Calculated properties

1. Ba/InP(100) Schottky contact: r2SCAN with HSE06 band edges (remark: this method failed a lab check: a barrier's change between two contacts on one III–V crystal; this method failed a lab check: a barrier's change between two nitrides or other such compounds on Si or Ge) ΦBn 0.363 eV, ΦBp 0.974 eV
2. Pd5B2(100)/La2Pd2O5(110) interface: r2SCAN+rVV10 minimum atom–atom distance between film and substrate 1.37 Å, interface dipole 2.27 eV
3. RbTmO2(10-14)/TiO2(101) (I4_1/amd) interface: r2SCAN+rVV10 ideal work of separation (W_sep) 0.869 J m-2, minimum atom–atom distance between film and substrate 1.77 Å, interface dipole -2.10 eV
4. hexagonal La(0001)/Hf2N2S(0001) interface, fit 2: r2SCAN+rVV10 (remark: this method failed a lab check: work of separation) ideal work of separation (W_sep) 2.79 J m-2
5. monolayer LaOCl stacked on monolayer Bi2Se3: r2SCAN+rVV10 with HSE06 band edges (remark: this method failed a lab check: barrier for holes) ΔEv (Bi2Se3 relative to LaOCl) 1.73 eV
6. cubic PbTiO3(110)/AlSb(110) interface, fit 2: r2SCAN+rVV10 ideal work of separation (W_sep) 0.997 J m-2, minimum atom–atom distance between film and substrate 1.75 Å, interface dipole -1.34 eV
7. 2L-GaGeTe: r2SCAN+rVV10 normal interface stiffness (Knn) 36.4 GPa/nm, interfacial shear stiffness 12.3 GPa/nm, van der Waals gap (nucleus to nucleus) 3.53 Å
8. ZnS/ZnS0.25Se0.75 heterostructure on Zn0.9375Cd0.0625S(001): HSE06 + spin-orbit coupling ΔEc (ZnS0.25Se0.75 relative to ZnS) -0.155 eV, ΔEv (ZnS relative to ZnS0.25Se0.75) -0.679 eV, calculated band gap of ZnS 3.34 eV, calculated band gap of ZnS0.25Se0.75 2.51 eV
9. Fe(110) on top of Ga2O3(01−12) (corundum type): r2SCAN+rVV10 with HSE06 band edges ΦBn 1.22 eV
10. Fm-3m Rb2O(110) on Ia-3 Mg3P2(110): r2SCAN+rVV10 with HSE06 band edges ΔEv (Rb2O relative to Mg3P2) -0.292 eV, ΔEc (Rb2O relative to Mg3P2) 0.224 eV
11. La2O2Te(101) on Ba3As14(010): r2SCAN+rVV10 with HSE06 band edges ΔEv (La2O2Te relative to Ba3As14) 0.762 eV, ΔEc (La2O2Te relative to Ba3As14) 1.62 eV
12. TiTl gate electrode on a-SiO2: r2SCAN with HSE06 band edges (remark: a learned potential made the glass; doubtful) ΦBp 5.28 eV
13. I41/amd TiO2(101) on R-3m TlErS2(0001): r2SCAN+rVV10 with HSE06 band edges (remark: 4f levels left out) ΔEv (TiO2 relative to TlErS2) -3.55 eV, ΔEc (TiO2 relative to TlErS2) -1.77 eV
14. BaF2(110)/Ba4Ta2O9(0001) interface: r2SCAN+rVV10 ideal work of separation (W_sep) 0.780 J m-2, minimum atom–atom distance between film and substrate 2.53 Å, interface dipole 0.925 eV
15. In0.1875Al0.0625Ga0.75As/AlAs0.75Sb0.25 heterostructure on GaAs(001): HSE06 + spin-orbit coupling ΔEc (AlAs0.75Sb0.25 relative to In0.1875Al0.0625Ga0.75As) 0.161 eV, ΔEv (In0.1875Al0.0625Ga0.75As relative to AlAs0.75Sb0.25) 0.123 eV, calculated band gap of In0.1875Al0.0625Ga0.75As 1.12 eV, calculated band gap of AlAs0.75Sb0.25 1.41 eV
16. Pt3Ge2(101)/BeSe(100) Schottky contact: r2SCAN+rVV10 with HSE06 band edges (remark: this method failed a lab check: a barrier's change between two metals on one substrate) ΦBn 2.35 eV, ΦBp 0.991 eV
17. Cu1 Ge3 La3 (Imm2): r2SCAN bulk modulus K 70 GPa
18. monolayer Bi2Te3 stacked on monolayer MoO3: r2SCAN+rVV10 (remark: unreliable, as it has next to no gap) binding energy Eb 11.4 meV/Å², interlayer spacing 3.10 Å
19. Mg2Ge(111) on GaAs(110): r2SCAN+rVV10 with HSE06 band edges ΔEv (Mg2Ge relative to GaAs) 0.436 eV, ΔEc (Mg2Ge relative to GaAs) -0.449 eV
20. InP/In0.3125Al0.5Ga0.1875As heterostructure on In0.3125Al0.5Ga0.1875As(001): HSE06 + spin-orbit coupling ΔEc (In0.3125Al0.5Ga0.1875As relative to InP) 0.304 eV, ΔEv (InP relative to In0.3125Al0.5Ga0.1875As) -0.133 eV, calculated band gap of InP 1.41 eV, calculated band gap of In0.3125Al0.5Ga0.1875As 1.58 eV
21. Fm-3m RbCl(100) on R3m GeTe(11-20): r2SCAN+rVV10 with HSE06 band edges ΔEv (RbCl relative to GeTe) -2.91 eV, ΔEc (RbCl relative to GeTe) 2.68 eV
22. monolayer MoSe2 stacked on monolayer SnS: r2SCAN+rVV10 with HSE06 band edges ΔEc (MoSe2 relative to SnS) -0.779 eV
23. Al0.625Ga0.375As0.125Sb0.875/In0.875Ga0.125As heterostructure on In0.875Ga0.125As(110): HSE06 + spin-orbit coupling ΔEc (In0.875Ga0.125As relative to Al0.625Ga0.375As0.125Sb0.875) -1.30 eV, ΔEv (Al0.625Ga0.375As0.125Sb0.875 relative to In0.875Ga0.125As) 0.361 eV, calculated band gap of Al0.625Ga0.375As0.125Sb0.875 1.28 eV, calculated band gap of In0.875Ga0.125As 0.340 eV
24. ThTe(110)/CsPbF3(110) interface: r2SCAN+rVV10 (remark: this method failed a lab check: work of separation) ideal work of separation (W_sep) 1.30 J m-2